Interstitial S in 8H-ZnS (P63mc) was studied in r2SCAN with HSE06 band edges, where its zero phonon line (hole capture at charge -2) equals 2.60 eV, its relaxation energy (hole capture at charge -2) equals 0.94 eV, its mean phonon energy (hole capture at charge -2) equals 22 meV, its lower bound on the Huang Rhys factor (hole capture at charge -2) equals 43.3, its classical barrier to nonradiative capture (hole capture at charge -2) equals 0.73 eV and its emission peak if radiative (hole capture at charge -2) equals 1.66 eV.